Simulation summary

Nb5Mo4Co(110) slab in P4/mmm, 9.0 Å thick / HSE06 / calculated energy gap: 0.00 eV
YClBr2 in C2/m / r2SCAN+D3(BJ)-ATM+SOC (remark: doubtful) / directionally averaged hole effective mass (harmonic mean): 1.580 m_e
YSi3 in I4/mmm / optB88-vdW / density of states within about 0.4 eV of the Fermi energy: 0.372 states/eV per atom
ScInAl2N4 in P3m1, neutral N vacancy (V_{N}) (next to 3 Al and 1 In), periodic cell with 32 atoms / r2SCAN / average displacement of first-nearest-neighbor atoms away from the defect site: -0.003 Å / maximum atomic displacement in the host lattice: 0.336 Å